Simulation summary

Task: estimate the PBEsol result for Si-vacancy-assisted migration of Si-site Sb in 4H-SiC (P6_3mc) (path: the lowest for long-range travel within one plane, charge +1) (remark: not checked against measurements).
Answer: migration barrier Em 6.45 eV

Task: estimate the r2SCAN+rVV10 result for Gd-doped layered hexagonal AlN (16.7% of cation sites, layers held flat) (in-plane lattice fixed to that of wurtzite (0001) at +1% biaxial strain, one Al40Gd8N48 special quasirandom structure) (remark: the same calculation in HSE06 missed its lab check; 4f levels left out).
Answer: computed electronic band gap (counting any defect levels) 2.33 eV

Task: estimate the r2SCAN on r2SCAN+rVV10 geometries result for a W atom (bonded to 6 C, and to Ga of the surface) of intact adsorbed W(CO)6 on clean surface of InGaZnO4 in the amorphous phase (coverage = 0.86/nm2) (remark: one small patch, and a learned potential made the glass; a bond of the surface opens).
Answer: ground-state Bader charge of W 1.48 e, atoms-in-molecules (AIM) charge on W with the core vacancy present and its charge counted 1.17 e and number of electrons gained by the adsorbate on core-hole formation from Bader analysis, which overestimates the charge transfer 0.31

Q: What does HSE06 give for Rh substituting for In in cubic InP (F-43m)?
A: The zero-phonon line for electron capture in charge state +1 is 0.86 eV.

Q: What does ωB97X-D3(BJ) give for the reactant adduct in the vapor-phase protolysis step RhCl(PF3)2 + CH3OH → Rh(CH3O)(PF3)2 + HCl (total electron spin 0)?
A: The r_Rh–Cl (bond cleaved in the reaction) is 2.32 Å, the MBO of the Rh–Cl bond that breaks in the reaction is 0.73, the r_H–O (bond cleaved in the reaction) is 0.98 Å, the MBO of the H–O bond that breaks in the reaction is 0.91, the Rh–O distance (bond formed in the reaction) is 2.16 Å and the MBO(Rh–O) for the bond formed during the reaction is 0.33.

Q: What does RPBE ΔSCF on r2SCAN+rVV10 geometries give for a C atom (bonded to H, O and 2 C) of intact adsorbed AlMe2(OiPr) on Ru(0001)-(2×2) with 0.25 ML of O in hcp sites (coverage = 0.99/nm2) (remark: its lab check passed, but had no case like this)?
A: The EB(C 1s) (EF = 0, calibrated to one experimental line) is 285.49 eV.

Q: What does TASK give for a Si vacancy near the interface of pseudomorphic Si0.5Ge0.5 on Si(001) (3.4 Å into the Si from interface 1, at a site bonded to 4 Si) (remark: one site in one model; the defect moves or rebonds away from this site; the same calculation in HSE06 missed its lab check)?
A: The effective Hubbard correlation energy U of the defect at charge 0 is 0.47 eV and the effective Hubbard correlation energy U of the defect at charge -1 is 0.11 eV.

Task: estimate the r2SCAN+rVV10 result for monoclinic (P21/c) HfO2 with Ti on 12.5% of the cation sites (clamped to the polar phase's (001) plane at 0% biaxial strain, in its own lowest orientation, one quasi-random Hf28Ti4O64 cell).
Answer: effective CN of Ti 6.0, mean Ti bond length 2.019 Å, effective CN of Hf 6.8, mean Hf bond length 2.122 Å, effective CN of O 3.4 and mean O bond length 2.108 Å

Task: estimate the rev-vdW-DF2 result for CH3C(C)CH adsorbed on Al/Ni-terminated NiAl(110).
Answer: Bader charge on the adsorbate (net) -1.82 e, ΔΦ upon adsorption (1 adsorbate per 0.94 nm²) -0.53 eV and top harmonic vibrational frequency of the adsorbed species 3021 cm⁻¹

Task: estimate the PBE0-D3(BJ)/SMD//B3LYP-D4 result for the breaking of the Si-O bond by H2O attack on Si(CH3)2F-OSiH3 (a molecular model of low-k organosilicate) in aqueous media (in neat water with 3 additional explicit waters, associative route) (remark: this method missed its lab check; a lower path may exist).
Answer: effective activation Gibbs energy at 25 °C (maximum rise above the lowest preceding minimum, reactants included) 103.0 kJ mol⁻¹ and log₁₀(k_TST/s⁻¹) per bond (pure H₂O, 25 °C) -5.3

Task: estimate the r2SCAN+rVV10 result for the reaction N-H* + HfCp(NMe2)3 → N-Hf(NMe2)3* + CpH (first ligand exchange) on β-Si3N4(0001) substrate with reactive-site densities of 6.0 NH2/nm² and 6.0 NH/nm² (slab model with a 1.50 nm² lateral cell) (remark: this method missed its lab check on barriers; a higher saddle may lie on the way).
Answer: energy barrier measured from the adsorbed state 2.09 eV, ETS relative to separated reactants 1.29 eV, reverse reaction barrier relative to the adsorbed product state 1.28 eV and overall activation energy, largest rise from any state to a later one, with desorption included 2.09 eV

Task: estimate the r2SCAN ΔSCF on r2SCAN+rVV10 geometries result for a surface Hf atom (bonded to 6 O, and to Br of the adsorbate; 1.1 Å below the adsorbate-free surface's top heavy atom) beside intact adsorbed HBr on bare monoclinic-phase HfO2 (-111) substrate (coverage = 0.76/nm2) (remark: its lab check passed, but had no case like this; its calibration, in a metal, may not carry over; at best metastable, as a reacted form is lower; less sure for a transition metal in a compound).
Answer: Hf 4f7/2 binding energy (referenced to the vacuum level of the adsorbate-free surface, calibrated to one measured line) 21.85 eV